| Formula | Space group | System | Method | Remark | Result |
|---|---|---|---|---|---|
| PbK2SeTe | P2_1/m | - | PBEsol+D3(BJ) | - | direction-averaged hole mass mh (harmonic mean) 0.662 m₀ |
| Zn2Hg2CdS5 | R3m | Bi_Cd center, 1 in every 4 substituted | HSE06 | - | calculated largest energy gap near the Fermi level 1.166 eV; calculated HOMO-LUMO gap 0.000 eV |
| PdNiCs2C4N4Br2 | I4/mmm | - | optPBE-vdW | - | net magnetization 0.14 μ_B/atom |
| SrSnO3 (strontium tin oxide) | Imma | P_O center (4-fold site), doped with 16.7% phosphorus | optB88-vdW+SOC | - | calculated HOMO-LUMO gap 0.000 eV |
| Mg3Cd3Se4Te2 | P3m1 | P substituting for Se (site 1 of 4), 1 in 16 | BLYP | doubtful: the moment doesn't fit the electron count, so bands are partly filled on this k-mesh | calculated largest energy gap near the Fermi level 0.748 eV; calculated HOMO-LUMO gap 0.000 eV |
| ordered Rb0.5K0.5C | Pnma | Ba_Rb center, 1 in every 8 substituted | SCAN+rVV10 | - | total spin moment per cell 0.999 μB; largest atomic spin magnetic moment 0.083 μB |
| RuAsSe | P2_1 | Ge_As center (site 1 of 2), 1 in every 12 substituted | r²SCAN | - | cell length a 6.128 Å; unit cell dimension b 6.093 Å; unit-cell edge length c 6.214 Å; mean dopant-site bond length (CN = 4) 2.466 Å; relative change in mean atomic volume 0.027 % |
| VZrSe4 | P2/m | 2D form, 1-layer | HSE06+D3(BJ) | - | net magnetization 0.20 μ_B/atom |
| Li2BaSrBi2 | C2/m | - | HSE06 | - | polycrystalline shear modulus in the Voigt-Reuss-Hill approximation 24.08 GPa; Hill-averaged Young's modulus 57.04 GPa; polycrystalline Poisson's ratio ν (Hill average) 0.184; longitudinal wave velocity of the polycrystalline aggregate 3.271 km/s; transverse acoustic velocity vT in polycrystalline form 2.035 km/s; Debye temperature from elastic constants 212.0 K |
| Ir (iridium) | I4/mmm | As_Ir center, 1 in every 36 substituted | r²SCAN | - | cell length a 2.721 Å; unit-cell edge length c 3.848 Å; mean dopant-site bond length (CN = 12) 2.737 Å; relative change in mean atomic volume 0.266 % |
| BaAl2S2Se2 | Cccm | P substituting for S, 1 in 8 | GGA-PBEsol | - | ΔE_sub 2.95 eV |
| Sn3ZnPt4Ca2 | P-4m2 | - | BEEF-vdW | - | electronic density of states near the Fermi level (within about 0.4 eV) 0.513 states/eV per atom |